Computed values

Formula & Space group & Case & Theory & Remark & Zn 2p core-level binding energy shift from the defect-free crystal [eV] \\
\hline
InGaZnO4 & P2/m & vacancy of O next to a vacancy of Zn, Ga and Zn ordered in rows, charge 0, on the O site with 2 Ga at 1.88 to 2.15 Å and 2 Zn at 1.97 Å, atom: Zn with 4 O at 1.92 to 2.13 Å, 2.2 Å from the defect & HSE06 ΔSCF on r²SCAN geometries & such values missed their lab check, which had only other elements & 0.97 \\